| compound | space group | system | theory | remark | ε(1+/1-) − E_v [eV] | E_c − ε(1+/1-) [eV] |
|---|---|---|---|---|---|---|
| ekanite (Ca2ThSi8O20) | - | F_O defect, site 16k at 0.11 0.26 0.92 | DFT-HSE06 | - | 5.24 | 1.55 |
| AgZn3InS5 | P1, no. 1 | N_S defect, site 1a at 0.86 0.13 0.4 | DFT-HSE06 | further charges may be stable | 0.25 | 2.16 |